Computed values

Compound	Space group	Case	Theory	Result
CrRh2Sn	I4/mmm	+1% strain applied along the [110] axis	SevenNet-l3i5 (machine-learned potential)	Γ-point frequency of the computational cell's topmost phonon branch 223.3 cm^-1; strain energy 0.553 meV atom⁻¹; uniaxial stress (tension positive) 1.103 GPa
In2GeS	I-42d	-	r²SCAN	Γ-point frequency of the computational cell's topmost phonon branch 245.3 cm^-1
NaAlPoTe	Ima2	-	r²SCAN	Γ-point frequency of the computational cell's topmost phonon branch 327.3 cm^-1; alloy formation enthalpy from the I4/mcm parent compounds NaAlPo2 and NaAlTe2 3.163 meV atom⁻¹
Ti6AgAu	Pm-3	-	EAM (force field)	Γ-point frequency of the computational cell's topmost phonon branch 371.2 cm^-1; alloy formation enthalpy from the Pm-3n parent compounds Ti3Au and Ti3Ag -1.530 meV atom⁻¹
BaSrAgAuO4	P-1	-	r2SCAN+D4	Γ-point frequency of the computational cell's topmost phonon branch 554.5 cm^-1; alloy formation enthalpy from the C2/m parent compounds Sr2AgAuO4 and Ba2AgAuO4 2.599 meV atom⁻¹
Hg4Zn4Se3S5	P1	-	GGA-PBEsol	Γ-point frequency of the computational cell's topmost phonon branch 316.6 cm^-1; alloy formation enthalpy from the Pna21 parent compounds HgZnS2 and HgZnSe2 1.644 meV atom⁻¹
Nb3WS8	R-3m	-	GFN1-xTB (tight binding)	Γ-point frequency of the computational cell's topmost phonon branch 379.6 cm^-1
La3FeO	Pm-3m	-	SevenNet-l3i5 (machine-learned potential)	Γ-point frequency of the computational cell's topmost phonon branch 329.0 cm^-1
BaAg2S2	P-3m1	-	GGA-PBEsol	Γ-point frequency of the computational cell's topmost phonon branch 258.2 cm^-1
ScAu4	C2/m	-	CHGNet 0.3.0 (machine-learned potential)	Γ-point frequency of the computational cell's topmost phonon branch 165.1 cm^-1
Sr2Ru	Fm-3m	-	GGA-PBEsol	Γ-point frequency of the computational cell's topmost phonon branch 150.3 cm^-1
rhombohedral KNbO3	-	-	HISS	Γ-point frequency of the computational cell's topmost phonon branch 954.7 cm^-1
ZnGa2Se3S	Cm	-	r²SCAN	Γ-point frequency of the computational cell's topmost phonon branch 324.8 cm^-1; alloy formation enthalpy from the I-42m parent compounds ZnGa2Se4 and ZnGa2S4 4.524 meV atom⁻¹
K2NaH3F6	C2/m	-	r2SCAN+D4	Γ-point frequency of the computational cell's topmost phonon branch 1421 cm^-1; alloy formation enthalpy from the R-3m parent compounds KHF2 and NaHF2 4.578 meV atom⁻¹
ordered K0.5Li0.5I	Cmcm	-	r²SCAN	Γ-point frequency of the computational cell's topmost phonon branch 318.6 cm^-1
HfZrS4	P2/m	-	HSE06+D3(BJ)	Γ-point frequency of the computational cell's topmost phonon branch 363.7 cm^-1; alloy formation enthalpy from the R-3m parent compounds HfS2 and ZrS2 0.632 meV atom⁻¹
NiGa2S4	C2/m	-1.5% strain applied along the [010] axis	r2SCAN+rVV10	Γ-point frequency of the computational cell's topmost phonon branch 456.8 cm^-1; highest spin magnetic moment among all atomic sites 1.406 μ_B; strain energy 1.715 meV atom⁻¹; uniaxial stress (tension positive) -1.907 GPa
Li2MgBr2Cl2	Cmmm	-	r²SCAN	Γ-point frequency of the computational cell's topmost phonon branch 351.8 cm^-1; alloy formation enthalpy from the Cmmm parent compounds Li2MgBr4 and Li2MgCl4 9.994 meV atom⁻¹
Mn2As7P	P1	-	SevenNet-l3i5 (machine-learned potential)	Γ-point frequency of the computational cell's topmost phonon branch 383.4 cm^-1
Zr2N2O	C2/m	-	HSE	Γ-point frequency of the computational cell's topmost phonon branch 703.4 cm^-1
GeS	R-3m	-	r2SCAN+rVV10	Γ-point frequency of the computational cell's topmost phonon branch 347.1 cm^-1
CsKTlTaSe4	I222	-	GGA-PBEsol	Γ-point frequency of the computational cell's topmost phonon branch 272.5 cm^-1; alloy formation enthalpy from the I-42m parent compounds K2TlTaSe4 and Cs2TlTaSe4 3.052 meV atom⁻¹
ZrTiSe6	Pm	-	r2SCAN+D3(BJ)	Γ-point frequency of the computational cell's topmost phonon branch 331.6 cm^-1
InGaAs2	Cm	-	PET-OMat-S (machine-learned potential)	Γ-point frequency of the computational cell's topmost phonon branch 241.2 cm^-1; alloy formation enthalpy from the P63mc parent compounds InAs and GaAs 7.833 meV atom⁻¹